* zinc-blende SiGe (F-43m), N on Si's site, an ordered alloy, charge +1, Td symmetry: HSE06 at r2SCAN's lattice mean N–Ge distance over 4 neighbors of the defect N atom in a 64-site cell with one k-point 2.129 Å
* reactant complex of the gas-phase insertion Al(CH3CH(CH3)O)(CH3)2 + SiCl2 → Al(CH3CH(CH3)O)(SiCl2CH3)(CH3), singlet state: PW6B95-D3(BJ)//ωB97X-D3(BJ) (remark: not checked against measurements) enthalpy relative to the separated reactants at 298 K -70.0 kJ mol⁻¹
* formation of the HfBr⁺/Cl⁻ ion pair in electron collisions with free HfClBr molecules: PBE0-D3(BJ)//ωB97X-D3(BJ) (remark: not checked against measurements) 0 K thermochemical threshold energy 8.61 eV
* Σ43 (335)[1-10] symmetric tilt grain boundary in rock-salt MgO: r²SCAN (remark: not checked against measurements) grain boundary energy 2.504 J m⁻², grain boundary expansion (excess volume per unit area) 0.58 Å
* bare Mo(110) slab, tetrakis(dimethylamido)molybdenum adsorbed on a full inhibitor layer of butanethiol (bound by BuSH → C4H9S* + ½ H2; 5.9 per nm²), supercell area of 1.54 nm²: r2SCAN+rVV10 (remark: not checked against measurements) molecular ΔE<sub>ads</sub> (negative for binding) -0.45 eV
* rutile SnO<sub>2</sub>, (F<sub>O</sub>–v<sub>Sn</sub>) defect complex, charge -3, atom: Sn with 5 O at 1.93 to 2.11 Å and 1 F at 2.08 Å, 2.1 Å from the defect: r2SCAN ΔSCF (remark: such values missed their lab check, which had only other elements) ΔE<sub>B</sub>(Sn 3d) relative to the perfect crystal -0.98 eV, initial-state Sn 3d binding-energy shift with respect to the pristine crystal -1.03 eV, final-state term of the Sn 3d CLS (referenced to the defect-free bulk) 0.05 eV
* Ru in place of one Si atom 4.2 Å below the Ru/Si-terminated CsCl-type RuSi(110) surface: RPBE on rescaled rev-vdW-DF2 geometries (remark: the same calculation in rev-vdW-DF2 missed its lab check on pure metals) Ru-for-Si substitution energy vs. solid ruthenium and silicon 2.86 eV
* amorphous In-Ga-Zn oxide (In:Ga:Zn = 4:1:1), In atom (bonded to 5 O; 3.13 Å from the defect) at interstitial H (charge +1; as a hydroxyl; nearest metals In at 2.4 Å, In at 2.6 Å, In at 2.7 Å, Zn at 2.7 Å and In at 3.1 Å): r²SCAN (remark: such values missed their lab check, which had only other elements; a learned potential made the glass) C_Q(¹¹⁵In) 314 MHz, quadrupole asymmetry parameter η 0.70
* perovskite-phase SrHfO<sub>3</sub> with Ga occupying 1 of the Hf sites and F occupying 1 of the O sites in 8 formula units, lowest-energy config. found, stress = 0, SG P1, pseudocubic a ≤ b ≤ c: LDA (remark: the same calculation in PBEsol on the r2SCAN+rVV10 structure missed its lab check) high-frequency dielectric constant along a 4.38, high-frequency dielectric constant along b 4.39, ε<sub>∞</sub> along c 4.30
* breakup of the free negative ion MoOBr⁻ into MoBr⁻ and O fragments: ωB97M-V//ωB97X-D3(BJ) (remark: not checked against measurements; a ground state's spin is unsure) dissociation energy at 0 K 6.31 eV
* isolated Se⁰–Zr⁰ atom pair, lowest electronic state found, relative to the separated-atom limit: scalar-relativistic CCSD(T) (remark: not checked against measurements) two-body interaction energy at 1.6 Å separation 10.54 eV, two-body interaction energy at 1.8 Å separation 0.753 eV, two-body interaction energy at 2 Å separation -3.438 eV, two-body interaction energy at 2.2 Å separation -4.753 eV
* bare RuAl(110), surface Ru atom (bonded to 6 Al and 4 Ru, and to N of the adsorbate; 0.2 Å above the adsorbate-free surface's top heavy atom) beside intact adsorbed N2, coverage 1.00 per nm²: PBEsol ΔSCF on r2SCAN+rVV10 geometries (remark: its lab check passed, but had no case like this; its calibration, in a metal, may not carry over) Ru 3d5/2 core-electron binding energy (CEBE) from E<sub>F</sub> on a scale anchored to one measured line 279.09 eV
* gaseous W(O)Me2, name: dimethyloxotungsten: PBE0-D3(BJ)//ωB97X-D3(BJ) (remark: a ground state's spin is unsure) E<sub>el</sub>(S = 0) − E<sub>el</sub>(S = 1) 0.20 eV
* gaseous SiMe, name: methylsilicon: ωB97M-V//ωB97X-D3(BJ) (remark: not checked against measurements) first vertical ionization energy 6.89 eV, adiabatic IE 6.79 eV, vertical first electron affinity 0.63 eV, vertical detachment energy of the anion 0.76 eV
* interstitial F segregated to the RuAl(110)/3C-SiC(111) interface with Si termination of the SiC, solute coverage 1 atom per 1.64 nm², 13:20 coincidence cell, 16.1° rotation, SiC strained 0.8% and -1.3%: r²SCAN (remark: this method missed its lab check; an idealized interface, with no sites tried inside the SiC; the host has moments that may be an artifact; includes a transfer of charge that parted faces wouldn't have) Δ(2γ_int) per solute atom in the Rice-Wang model, solute on the SiC fracture surface (negative = embrittling) -3.39 eV, change in Griffith work of interfacial separation due to the solute, per unit area, solute on the SiC free surface after cleavage -0.33 J m⁻²
* the reaction MoO2I* → MoO2* + I* on Si-terminated tetragonal MoSi2(112): r2SCAN+rVV10//rev-vdW-DF2 (remark: this method puts whole depositions too far uphill; the surface itself rearranges) ΔE of reaction with adsorbates at infinite separation -0.21 eV